With HSE06 hybrid DFT, we obtain for Sr<sub>4</sub>IrO<sub>6</sub> (space group R-3c) a computed widest gap in the density of states around E<sub>F</sub> of 2.334 eV, a computed gap between the highest occupied and lowest unoccupied levels of 1.102 eV and a maximum local spin moment of 0.699 μB. Calculations on a sheet of Sb3AsS6 (space group Pmc21) (2 layers) with rVV10 yield a cleaving energy of 0.53 J/m².